DFT results

In vacancy with added H near the amorphous HfO2/amorphous In2O3 interface, a-In2O3 side of interface 1, d = 0.8 Å by TASK (remark: one site in one model; a metastable level in HSE06; the glass itself may hold the carrier; the same calculation in HSE06 missed its lab check) -> (+1/0) charge transition level above the a-In2O3 VBM 0.35 eV, (0/-1) charge transition level above the a-In2O3 VBM 0.18 eV, (-1/-2) charge transition level above the a-In2O3 VBM 0.42 eV